Calculated properties

As4ClKO6 [P6/mmm]
functional: DFT (r2SCAN)
directional harmonic mean hole mass ⟨1/m_h*⟩⁻¹: 1.340 m₀

Ca3NSb [Pm-3m], +1.6% uniaxial strain along [001]
functional: DFT-LDA
remark: doubtful: the gap is so narrow that the bands may be inverted
directional harmonic mean hole mass ⟨1/m_h*⟩⁻¹: 0.140 m₀

AlInO3 [R3m]
functional: PW91
remark: doubtful
directional harmonic mean hole mass ⟨1/m_h*⟩⁻¹: 1.532 m₀

CsI3Rb2 [P-3m1]
functional: DFT (PBE)
directional harmonic mean hole mass ⟨1/m_h*⟩⁻¹: 1.010 m₀
energy of mixing ΔE_mix (reference states: CsI and RbI, both in space group Pm-3m): 4.084 meV/atom

Li2O [Fm-3m]
functional: mBJ
directional harmonic mean hole mass ⟨1/m_h*⟩⁻¹: 1.732 m₀

wurtzite AlN [P63mc], +4.5% biaxial strain in the (0001) plane
functional: LDA (VWN)
directional harmonic mean hole mass ⟨1/m_h*⟩⁻¹: 0.616 m₀

Al2AsGaP2 [I-4m2]
functional: DFT (r2SCAN)
directional harmonic mean hole mass ⟨1/m_h*⟩⁻¹: 0.284 m₀

In2AlN3 [P-3m1], -1.2% uniaxial strain along [0001]
functional: GLLB-SC
directional harmonic mean hole mass ⟨1/m_h*⟩⁻¹: 0.791 m₀

SeZn [F-43m], keeping the ZnS lattice
functional: DFT (PBEsol)
directional harmonic mean hole mass ⟨1/m_h*⟩⁻¹: 0.248 m₀
experimental value: unstrained SeZn (zincblende, F-43m): hole mass = 0.6 m_e

antifluorite Li2Se, under 6 GPa pressure
functional: r2SCAN+SOC
directional harmonic mean hole mass ⟨1/m_h*⟩⁻¹: 0.558 m₀

cubic GaP, ε_biax = +1.5% in the (001) plane, all other strains zero
functional: DFT (PBE)
directional harmonic mean hole mass ⟨1/m_h*⟩⁻¹: 0.199 m₀
experimental value: unstrained GaP (F-43m): hole mass = 0.6 m_e (weighted average)

NaTaN2 [R-3m], -1.6% biaxial strain in the (11-20) plane
functional: DFT (r2SCAN)
directional harmonic mean hole mass ⟨1/m_h*⟩⁻¹: 0.361 m₀
strain energy: 7.026 meV/atom
average in-plane stress (σ_xx + σ_yy)/2 (tensile > 0): -5.925 GPa

ordered Al0.25Sc0.25In0.5N [I-4m2]
functional: DFT (PBEsol)
directional harmonic mean hole mass ⟨1/m_h*⟩⁻¹: 0.817 m₀

zinc-blende CdTe, under 2 GPa pressure
functional: DFT (PBEsol)
directional harmonic mean hole mass ⟨1/m_h*⟩⁻¹: 0.150 m₀
experimental value: CdTe (zincblende, F-43m) at ambient pressure: hole mass = 0.66 m_e

rock-salt CaSe [Fm-3m]
functional: DFT (PBE)
directional harmonic mean hole mass ⟨1/m_h*⟩⁻¹: 0.390 m₀

C2SiTi [P-4m2]
functional: DFT-LDA
remark: doubtful: the gap is so narrow that the bands may be inverted
directional harmonic mean hole mass ⟨1/m_h*⟩⁻¹: 1.121 m₀

ceria (CeO2) [Fm-3m], under 2.5 GPa pressure
functional: DFT-LDA
directional harmonic mean hole mass ⟨1/m_h*⟩⁻¹: 1.290 m₀

antifluorite Li2Te [Fm-3m], -1.2% uniaxial strain along [111]
functional: PBE+D3
remark: doubtful
directional harmonic mean hole mass ⟨1/m_h*⟩⁻¹: 0.370 m₀
strain energy: 0.919 meV/atom
uniaxial stress σ (positive in tension): -1.442 GPa

AgScSe2 [P-3m1]
functional: GLLB-SC
directional harmonic mean hole mass ⟨1/m_h*⟩⁻¹: 0.300 m₀

AlAs3In2 [Imm2], keeping the In2AlP3 lattice
functional: revTPSS
directional harmonic mean hole mass ⟨1/m_h*⟩⁻¹: 0.172 m₀

half-Heusler GeHfPt, under uniaxial strain of +1.6% in the [001] direction
functional: AM05
directional harmonic mean hole mass ⟨1/m_h*⟩⁻¹: 0.317 m₀

w-BN [P63mc]
functional: WC
directional harmonic mean hole mass ⟨1/m_h*⟩⁻¹: 0.700 m₀

magnesite (MgCO3) [R-3c], +1% biaxial strain in the (0001) plane
functional: DFT (PBEsol)
directional harmonic mean hole mass ⟨1/m_h*⟩⁻¹: 3.065 m₀
strain energy: 1.408 meV/atom
average in-plane stress (σ_xx + σ_yy)/2 (tensile > 0): 2.750 GPa

cubic Rb2Se, under biaxial strain of -2.25% in the (001) plane
functional: revTPSS
remark: doubtful
directional harmonic mean hole mass ⟨1/m_h*⟩⁻¹: 2.476 m₀

calcite-type ScBO3 [R-3c]
functional: GLLB-SC
remark: doubtful
directional harmonic mean hole mass ⟨1/m_h*⟩⁻¹: 2.309 m₀

ordered Cd0.25Zn0.75O [P-43m]
functional: PBE+D3(BJ)
directional harmonic mean hole mass ⟨1/m_h*⟩⁻¹: 0.291 m₀
arithmetic mean of the Voigt and Reuss shear moduli: 30.14 GPa
polycrystalline Young's modulus (Hill): 84.89 GPa
elastic modulus C11: 173.7 GPa
elastic modulus C12: 145.2 GPa

ordered Ga0.5Al0.5N [P3m1], under biaxial strain of +2% in the (11-20) plane
functional: PBEsol+D3
directional harmonic mean hole mass ⟨1/m_h*⟩⁻¹: 0.529 m₀

As2Fe [Pnnm], under uniaxial strain of -3% in the [100] direction
functional: DFT-LDA
remark: doubtful: the gap is so narrow that the bands may be inverted
directional harmonic mean hole mass ⟨1/m_h*⟩⁻¹: 1.672 m₀

C2Ca [I4/mmm], under 15 GPa pressure
functional: SCAN
remark: doubtful
directional harmonic mean hole mass ⟨1/m_h*⟩⁻¹: 1.982 m₀

BGeLiS4 [I-4]
functional: r2SCAN+D3(BJ)
directional harmonic mean hole mass ⟨1/m_h*⟩⁻¹: 0.662 m₀

La2O2Te [I4/mmm], under biaxial strain of +3% in the (001) plane
functional: DFT (PBEsol)
remark: doubtful
directional harmonic mean hole mass ⟨1/m_h*⟩⁻¹: 0.520 m₀

CaF2 [Fm-3m], under 5 GPa pressure
functional: RPBE
directional harmonic mean hole mass ⟨1/m_h*⟩⁻¹: 2.052 m₀